formula; case; method; remark; Fermi level position above the In0.5Ga0.5As VBM where the stable charge state changes between +1 and 0 [eV]
a regular As-As bond with added S near the interface of Al2O3 on As-terminated In0.5Ga0.5As(001); 1.2 Å into the In0.5Ga0.5As from interface 1, the upper As-terminated (001) face of In0.5Ga0.5As against Al2O3; HISS; "one site in one model; the passivant doesn't stay bonded at the defect; includes a wider rearrangement of the stack; the same calculation in HSE06 missed its lab check"; 0.39